Calculated properties

At the r²SCAN+U+rVV10 level, MnGe2Cl6 (C2/m) shows an absolute value of the nuclear quadrupole coupling constant of germanium of 17.3 MHz and a highest ν_NQR(Ge) of 2.68 MHz.
At the r2SCAN meta-GGA level, PrTm3S6 (P2_1/m) shows an electron effective mass me* along the b direction of 0.40 m_e, an electron effective mass at 14° from [101] of 0.87 m_e and an electron effective mass at 16° from [10−1] of 1.4 m_e.
At the r2SCAN meta-GGA level, AlH3 (Pnnm) shows a pressure coefficient of the band gap dE_g/dP of 58.9 meV/GPa, a calculated V(dE_g/dV) of -2.77 eV, a calculated derivative of the smallest direct gap with respect to ln V of -2.75 eV and an inverse volume compressibility of 47.0 GPa. In the lab, AlH3 (R-3c) shows a bulk modulus of 40 GPa.
At the r²SCAN+rVV10 level, cubic BaHfS3 shows an average volume per atom of 24.6 Å³ per atom.
According to r2SCAN meta-GGA, CrFeRu2 (P4/mmm) has an imaginary part of the dielectric constant due to interband transitions at 3 eV of 25 and an imaginary part of the dielectric constant due to interband transitions at 5 eV of 7.2.
According to r2SCAN meta-GGA, TlCu2TaS4 (Ama2) has a hole eff. mass (a direction) of 0.68 m_e, an effective hole mass parallel to b of 6.8 m_e and a mh* along c of 6.8 m_e.
At the r²SCAN+U level, Rb2MoF6 (P-3m1) shows an effective density of states in the valence band at room temperature of 1e+21 cm^-3, an energy offset ΔE to the next same-spin valence band of 0.00 eV and an energy separation between the spin-up and spin-down valence-band maxima of 2.99 eV.
According to r²SCAN+rVV10, RbTlH2Cl4 (I422) has an energy separation between the two highest valence bands of 0.91 eV.
According to r2SCAN meta-GGA, Li2Hg2TeO6 (C2/m) has a hole mass 2° off [101] of 1.4 m_e, a hole mass 6° off [10−1] of 6.0 m_e and an effective hole mass parallel to b of 14 m_e.
According to r2SCAN meta-GGA, Cu5Au (Cm) has a volume-normalized absorption cross section of a small nanosphere in water (400–700 nm) of 24 μm²/μm³ and a volume-normalized absorption cross section of a small nanosphere in water (700–1350 nm) of 2.7 μm²/μm³.
According to r2SCAN meta-GGA, Cs3Y(BO3)2 (P-3m1) has a B–O nearest-neighbor distance of 1.39 Å, an Y–O nearest-neighbor distance of 2.30 Å and a Cs–O nearest-neighbor distance of 2.95 Å.
At the r2SCAN meta-GGA level, VNi6Rh2 (C2/m) shows a vanadium site moment of -0.46 μB and a rhodium site moment of 0.44 μB.
At the r2SCAN meta-GGA level, Pt12AuSb3 (P4/mmm) shows a ΔHf of -0.13 eV/atom.
According to r2SCAN meta-GGA, Sc3Mg3Pd2 (P-62m) has an imaginary part of the dielectric constant due to interband transitions at 0.5 eV of 95, an imaginary part of the dielectric constant due to interband transitions at 0.75 eV of 76, an imaginary part of the dielectric constant due to interband transitions at 1 eV of 41, an imaginary part of the dielectric constant due to interband transitions at 1.25 eV of 28, an imaginary part of the dielectric constant due to interband transitions at 1.5 eV of 24 and an imaginary part of the dielectric constant due to interband transitions at 2 eV of 14.
According to r2SCAN meta-GGA, Cu4Zn5Ga (C2/m) has an imaginary part of the dielectric constant due to interband transitions at 3 eV of 11 and an imaginary part of the dielectric constant due to interband transitions at 5 eV of 5.2.
At the r2SCAN meta-GGA level, Ba3HoRu2O9 (P6_3/mmc) shows an EFG tensor eigenvalue Vzz for Ru of -9.53 ×10²¹ V/m², an EFG asymmetry parameter η at the Ru site of 0.00, an absolute value of the nuclear quadrupole coupling constant of ruthenium of 106 MHz and a highest ν_NQR(Ru) of 31.8 MHz.